First-principles data

Cu3Si2Bi3 in No. 1 was studied in r2SCAN+rVV10, where its crystallographic density D_x equals 8.34 g/cm^3, its energy above the lowest-energy combination of other phases equals 57 meV/atom, its cohesive energy (E_coh) equals 3.69 eV per atom and its density of states at the Fermi level equals 0.20 per eV per atom.

Co2IrB in No. 63 was studied in the RPA on the volume (on r2SCAN's orbitals), where its V_0 (RPA) equals 10.45 A^3/atom.

Within r2SCAN+rVV10, LaBiSbO6 in No. 14 is found to have a crystallographic density D_x of 7.09 g/cm^3, an energy above the lowest-energy combination of other phases of 28 meV/atom and a cohesive energy (E_coh) of 5.09 eV per atom.

AlWO2Cl4 in Cmcm was studied in r2SCAN+U+rVV10 (remark: the magnetic order is undecided), where its net spin moment equals 0.1 μ_B/atom.

Within DFT-r2SCAN, Ga2ZrO5 in No. 55 is found to have a crystallographic density D_x of 6.18 g/cm^3, an energy above the lowest-energy combination of other phases of 122 meV/atom and a cohesive energy (E_coh) of 5.78 eV per atom.

LiVCo2 in No. 225 was studied in DFT-PBEsol, where its crystallographic density D_x equals 6.95 g/cm^3, its energy above the lowest-energy combination of other phases equals 139 meV/atom and its density of states at the Fermi level equals 0.25 per eV per atom.

Sr7Ta4V2O21 in No. 155 was studied in DFT-r2SCAN, where its incompressibility equals 149 GPa.

Within DFT-PBEsol, Sc2TiCoC3 in P4/mmm is found to have an E_f of -0.4 eV per atom.

Within r2SCAN+rVV10, V2O5 in Pnma is found to have an E_f of -2.5 eV per atom. Experiment gives V2O5 (Pmmn) a formation enthalpy of -373 kcal/mol (298 K).

Within DFT-r2SCAN, Mn2BN in No. 194 is found to have a crystallographic density D_x of 6.04 g/cm^3, an energy above the lowest-energy combination of other phases of 454 meV/atom, a cohesive energy (E_coh) of 4.60 eV per atom and a density of states at the Fermi level of 0.27 per eV per atom.

Within DFT-r2SCAN, Ta4B3 in No. 63 is found to have a V/N of 12 A^3/atom.

HfTi5Cr6Ge6 in No. 189 was studied in DFT-r2SCAN, where its largest site-resolved magnetic moment equals 2.45 μ_B, its magnetisation μ_0M equals 0.45 T, its absolute spin polarisation at the Fermi level equals 2 % and its magnetic energy difference ΔE = E_other − E_FM (lowest-energy other order) equals 87 meV per magnetic atom.